Computed values

At the transition-state theory on optB88-vdW//r²SCAN+rVV10 level, the reaction C5H15N2Si* → CH3* + C4H12N2Si* at a full inhibitor layer of tris(dimethylamino)(methyl)silane (bound by SiMe(NMe2)3 → SiC5H15N2* + C2H6N*; 1.3 per nm²) on W(110) (clean surface) (supercell area of 1.48 nm²) (remark: r2SCAN+rVV10 missed its lab check on layers' densities and losses; a higher saddle may lie on the way; the products may lie far above their lowest places; with estimated vibrations) shows a log10 of the reverse rate constant in s⁻¹ (250 °C) of 12.1.